crystal  symmetry  case  functional  remark  calculated energy gap [eV]
Al2HgPo4  I-4, no. 82  (001)-plane biaxial strain: +3%  GAM  doubtful: the gap is so narrow that the bands may be crossed or inverted  0.1
C4H12Br6O4Ta2  P-1, no. 2  -  DD-RSH-CAM  -  5.1
Mg12Ag2AlGa  Cmmm  -  DFT (PBEsol)  -  0.0
Ge2Se3Sn4Te3  P2/m, no. 10  (001)-plane biaxial strain: +1%  HSE06 hybrid DFT  -  0.0